Crystal & Symmetry & Case & Theory & Remark & Result \\
\hline
GaInZnO$_4$ & R3m, no. 160 & Fe dopant on an In site ($\mathrm{Fe_{In}}$), ordered model, charge +1, 4 unpaired electrons, no free-carrier scattering, 1e20 defects/cm³ & HSE06 (partly with r2SCAN force constants) + T-matrix and Boltzmann transport & the same calculation in r2SCAN missed its lab check on dopants that give free carriers; the defect's scattering is probably a little low; leaves out scattering by the defect's spin or reorientation; the change in the bonds probably reaches beyond the atoms calculated; the real, disordered material conducts heat much less well & mean phonon-defect scattering rate (0.5 THz) 0.024 ns⁻¹; mean phonon-defect scattering rate (1 THz) 0.37 ns⁻¹; mean phonon-defect scattering rate (1.5 THz) 1.9 ns⁻¹; mean phonon-defect scattering rate (2 THz) 5.3 ns⁻¹; mean phonon-defect scattering rate (3 THz) 50 ns⁻¹; mean phonon-defect scattering rate (4 THz) 70 ns⁻¹ \\
zinc-blende InP & F-43m & B on P's site, neutral, 2 unpaired electrons, 1e20 defects/cm³ & HSE06 (partly with r2SCAN force constants) + T-matrix and Boltzmann transport & the same calculation in r2SCAN missed its lab check; leaves out scattering by the defect's spin or reorientation; rough, as its electronic state depends on the k-points & mean phonon-defect scattering rate (0.5 THz) 10 ns⁻¹; mean phonon-defect scattering rate (1 THz) 72 ns⁻¹; mean phonon-defect scattering rate (1.5 THz) 35 ns⁻¹; mean phonon-defect scattering rate (2 THz) 46 ns⁻¹; mean phonon-defect scattering rate (3 THz) 51 ns⁻¹ \\
GaN & - & Cr dopant on a Ga site ($\mathrm{Cr_{Ga}}$), neutral, 3 unpaired electrons, 1e20 defects/cm³ & r2SCAN + T-matrix and Boltzmann transport & this method missed its lab check; leaves out scattering by the defect's spin or reorientation & mean phonon-defect scattering rate (1 THz) 0.37 ns⁻¹; mean phonon-defect scattering rate (1.5 THz) 2.2 ns⁻¹; mean phonon-defect scattering rate (2 THz) 8.8 ns⁻¹; mean phonon-defect scattering rate (3 THz) 57 ns⁻¹; mean phonon-defect scattering rate (4 THz) 44 ns⁻¹; mean phonon-defect scattering rate (6 THz) 18 ns⁻¹ \\
monoclinic Ga$_2$O$_3$ & - & Bi dopant on a Ga site ($\mathrm{Bi_{Ga}}$), octahedral Ga site, neutral, 1e20 defects/cm³ & PBEsol (partly with r2SCAN force constants) + T-matrix and Boltzmann transport & the same calculation in r2SCAN missed its lab check; the longest shear waves are probably too slow & mean phonon-defect scattering rate (1 THz) 5.6 ns⁻¹ \\